Simulation summary

Sn3Si2GeN8 (space group Cm), P = 10 GPa by vdW-DF-cx → cell volume per atom 10.7 Å³/atom
Rh3Ni3Cu2Al8 (space group P4/mmm) by HSE06 → compression modulus 172 GPa
Co3PdTe8 (space group C2/m) by PBEsol → heat of formation -0.28 eV/atom
ZrRuCoIn (space group F-43m) by MACE-MPA-0 (machine-learned potential) → compression modulus 153 GPa
RbKHgTe (space group F-43m) by r2SCAN (remark: without LO-TO splitting) → highest phonon wavenumber at q = 0 (without LO–TO splitting) 98 cm^-1
CrGeAl2 (space group I4/mmm) by PBEsol → net spin moment 0.00 μ_B/atom
PbCd2SeTe2 (space group I4/mmm) by LDA → cell volume per atom 26.7 Å³/atom
MoRu5CoAl5 (space group I-4m2) by PET-OMat-S (machine-learned potential) → C44 105.1 GPa, isotropic Poisson ratio (VRH) 0.283, longitudinal sound velocity vl (polycrystalline) 6.572 km/s, transverse wave speed cT in a polycrystalline solid 3.616 km/s, Debye temperature derived from elastic moduli 503.9 K